{"formula": "Mg2Cd3ZnO6", "sg": "C2", "xc": "DFT (r2SCAN)", "maximum phonon frequency at Γ (simulation cell) [cm-1]": 639.5, "Mg5ZnO6–Cd5ZnO6 mixing energy (P-4m2 endmembers as reference) [meV atom⁻¹]": 4.350}
{"formula": "LiVCoAl", "sg": "F-43m", "case": "under biaxial strain of -2.4% in the (001) plane", "xc": "PET-OMat-S (machine-learned potential)", "remark": "without LO-TO splitting", "top zone-centre optical mode [cm-1]": 529}
{"formula": "Hg3Al3Sb3SO2", "sg": "Cm", "xc": "SevenNet-l3i5 (machine-learned potential)", "E_form [eV atom⁻¹]": -0.4}
{"formula": "MnPt5", "sg": "Cmmm", "xc": "DFT (r2SCAN)", "net magnetic moment μ [μB/atom]": 0.9}